formula	symmetry	system	functional	remark	result
dititanium nitride	#136	interstitial tungsten (W(i))	DFT-r2SCAN	not checked against measurements; it pushes an atom of Ti off its site	E_sol(W) vs. bulk W 6.50 eV
amorphous InGaZnO4 generated with a cooling rate of 270 K/ps	-	Ga atom (neighbours O at 1.85, 1.87, 1.96 and 2.06 Å; H at 1.67 Å; nearest metal Zn at 2.82 Å; 1.67 Å from the defect) at interstitial H (charge -1; as H on metal; nearest metals Ga at 1.7 Å, Ga at 1.8 Å, Ga at 2.5 Å, In at 2.8 Å and Ga at 3.2 Å)	HSE06 on r2SCAN geometries	such values missed their lab check; a learned potential made the glass; usually not the lowest form at this charge; includes a lasting rearrangement of the glass	⁷¹Ga quadrupolar coupling constant C_Q 7.5 MHz; EFG asymmetry parameter η 0.54